DFT results

Calculations on the point defect Hf_Zr in Zr6GaBi [Pm-3] (on 1 of 24 sublattice sites) with MACE-MPA-0 (machine-learned potential) yield a substitution energy of 0.23 eV. With DFT (PBEsol), we obtain for the point defect In_Al in TaIr3Al2 [P4/mmm] (on 1 of 8 sublattice sites) a substitution energy of 2.48 eV. Calculations on Ba substituting for Sr in SrBi2O6 [P-31m] (1 in 6) with r2SCAN meta-GGA yield a substitution energy of 0.14 eV. Calculations on the point defect S_O in Cs3TeO3F3 [R3] (on 1 of 9 sublattice sites) with HSE06 hybrid DFT yield a substitution energy of 1.74 eV. Calculations on W substituting for Mo (next to 7 Mo, 6 Nb and 1 V) in NbVMo3 [C2/c] (1 in 18) with PET-OMat-S (machine-learned potential) yield a substitution energy of 0.00 eV. Calculations on Ge substituting for Si in Sc3SiC [Pm-3m] (1 in 7) with DFT-LDA (remark: doubtful: it includes the strain energy of another functional's geometry) yield a substitution energy of -0.32 eV. With HSE06 hybrid DFT, we obtain for Ga substituting for Cd (site 2 of 2) in Cd2HgSe3 [R3] (1 in 8) (remark: doubtful) a substitution energy of 0.80 eV. With HSE06 hybrid DFT, we obtain for Hf substituting for Zr in Zr4RhCo [I422] (1 in 16) a substitution energy of -0.03 eV. With r2SCAN meta-GGA, we obtain for the point defect Au_Pd in MnFe3PdNi [Pm] (on 1 of 6 sublattice sites) a substitution energy of 0.39 eV. Calculations on the point defect P_S (site 1 of 6) in TaW2S6 [Cm] (on 1 of 30 sublattice sites) with HSE06+D3(BJ) yield a substitution energy of 2.07 eV. With PET-MAD-S 1.6 (machine-learned potential), we obtain for the point defect Al_Zn in SrMgZn [P-6m2] (on 1 of 12 sublattice sites) a substitution energy of -0.01 eV. With PET-MAD-S 1.6 (machine-learned potential), we obtain for the point defect Sn_Al in Sc9ZrAl2 [P4/mmm] (on 1 of 4 sublattice sites) a substitution energy of -0.99 eV. Calculations on As substituting for Te in Cu2ZnSiS2Te2 [Fmm2] (1 in 8) with HSE06 hybrid DFT yield a substitution energy of 0.57 eV. With SevenNet-l3i5 (machine-learned potential), we obtain for the point defect B_Ge (site 2 of 2) in Ge3N4 [P31c] (on 1 of 12 sublattice sites) a substitution energy of 0.42 eV. With DFT (PBEsol), we obtain for the point defect Cd_Zn in ZnBr2 [I-42d] (on 1 of 10 sublattice sites) a substitution energy of 0.20 eV. Calculations on the point defect Cl_Se (next to 2 Cd and 2 Hg) in Cd2HgSe2Te [Cm] (on 1 of 12 sublattice sites) with DFT-LDA (remark: doubtful: it includes the strain energy of another functional's geometry) yield a substitution energy of -0.08 eV.